Simulation summary

| Crystal | Case | Method | Remark | Result |
|---|---|---|---|---|
| Ga substituting for Si near the Si3N4/GaN interfaces on both polar faces | 1.7 Å into the amorphous Si3N4 from interface 1, the Ga face, (0001), of GaN against Si3N4, at a site bonded to 4 N, Fermi level at the VBM of GaN, against α-Ga and Si | r2SCAN meta-GGA | one site in one model; not checked against measurements | formation energy (charge +1) 3.91 eV; formation energy (charge 0) 3.53 eV; formation energy (charge -1) 3.82 eV |
| reaction Al(CH3)2Cl* → Al(CH3)2* + Cl* on Al-terminated θ-CuAl2(001) precovered with 1.1 iPr-amd per nm² | 1.83 nm² cell, iPr-amd: N,N'-diisopropylacetamidinate | RPBE//rev-vdW-DF2 | the clean surface's cell may differ in width | energy of the transition state less that on the clean surface, both relative to the gas 0.30 eV |
| hydroxylated α-cristobalite SiO2(101) (single silanols, 4.9 OH/nm²) | band of the antisymmetric Mo-Cl stretch of Cl bonded to Mo (one mode per cell) at the reacting site before the step O-MoCl4* + BEt3 → O-MoEtCl3* + BEt2Cl (earlier: MoCl5 binds at O-H and loses Cl as HCl), 1.6 nm² surface cell | r2SCAN+rVV10 | - | mean length of the stretching bonds 2.246 Å; Cartesian force constant between the bond's two atoms (along the bond) 14.7 eV/Å² |
| RhH(PF3)4 adsorbed on Rh(111) precovered with 7.6 H per nm² | 1.57 nm² cell | r2SCAN+rVV10//rev-vdW-DF2 | the same calculation in rev-vdW-DF2 missed its lab check on clean surfaces; the slab's lower magnetic state isn't used; it binds differently on the clean surface | change in adsorption energy from the clean surface (positive if weaker) -0.30 eV |
| reaction Ru(CH2CHCH2)2(cod)* → Ru(CH2CHCH2)(cod)* + CH2CHCH2* on Ru(0001) precovered with 7.5 NH per nm² | 1.59 nm² cell, cod: 1,5-cyclooctadiene | r2SCAN+rVV10//rev-vdW-DF2 | the same calculation in rev-vdW-DF2 missed its lab check on clean surfaces' barriers; the layer has a lower arrangement that the search missed; it binds differently on the clean surface; the clean surface's value is doubtful | energy of the transition state less that on the clean surface, both relative to the gas 1.73 eV |
| bare monoclinic ZrO2(-111) | Br atom (bonded to O and Zr of the surface) of reacted Br2 (split into Br (on Zr) and Br (on O and Zr)), coverage 0.75 per nm² | r2SCAN ΔSCF on r2SCAN+rVV10 geometries | its lab check passed, but had no case like this; other products may be lower; less sure, as electrons probably drifted into a level that the hole pulls down | core-level Br 3d5/2 binding energy (from the vacuum level of the adsorbate-free surface, calibrated to one measured line) 75.74 eV |
| adsorbed AlCl3 on the Al-terminated ZrAl3(110) slab in the D0₂₃ structure | - | rev-vdW-DF2 | this method missed its lab check | adsorption energy (negative if bound) -2.21 eV; formation energy (against Al(s), HCl(g) and H2(g)) -5.22 eV |
| Ta(110) whose terrace holds 7.3 F atoms per nm² | etch step *TaOF + *F → TaOF2(g) (the Ta is an adatom, and takes F from the terrace), 1.23 nm² supercell | r2SCAN+rVV10 | not checked against measurements | reaction energy (to the adsorbed products, before desorption) 0.28 eV |